LaMn2Ni3 (P6/mmm): calculated and measured properties

### Lattice constant c
| source | value | notes |
|---|---|---|
| DFT-PBEsol | 3.914 Å | calculated |
| lab | 4.145 Å | CaCu5 type, powder, nominal composition, neutron diffraction |

### Lattice constant a
| source | value | notes |
|---|---|---|
| DFT-PBEsol | 5.094 Å | calculated |
| lab | 5.174 Å | CaCu5 type, powder, nominal composition, neutron diffraction |